{"compound": "Zr4AgZn(110)", "space_group": "P4/mmm", "system": "9.2 Å film", "method": "LDA", "calculated E_gap [eV]": 0.00}
{"compound": "Mg2Rh(110)", "space_group": "I4/mmm", "system": "11.2 Å film", "method": "r²SCAN+rVV10", "calculated E_gap [eV]": 0.00}